GeSi3 (space group Cc), ε_[100] = -3%, uniaxial
functional: Tersoff (force field)
cell volume per atom: 19 Å3/atom

WNb2AlC2 (space group P3m1)
functional: PET-OMat-S (machine-learned potential)
cell volume per atom: 13 Å3/atom

AsPTe3 (space group Cm)
functional: DFT (LDA)
lowest zone-center optical phonon frequency (negative if imaginary): 45.54 1/cm

CMn2 (space group P-3m1)
functional: DFT-PBEsol
lowest zone-center optical phonon frequency (negative if imaginary): 188.7 1/cm

GaIn5S3Se3 (space group P3m1), +2.25% biaxial strain parallel to (0001)
functional: rVV10
strain energy per atom: 6.704 meV per atom
mean in-plane stress (negative in compression): 1.640 GPa

Zr2InN (space group P63/mmc), +0.75% biaxial strain in the (0001) plane
functional: PET-OMat-S (machine-learned potential)
cell volume per atom: 18 Å3/atom

Ag2BaS2 (space group P-3m1)
functional: DFT-HSE06
formation enthalpy: -1.0 eV atom⁻¹

SSe3Sn4 (space group R-3m), ε_[1-100] = -1.2%, uniaxial
functional: PET-OMAD-S (machine-learned potential)
strain energy per atom: 0.360 meV per atom
tension-positive uniaxial stress: -0.391 GPa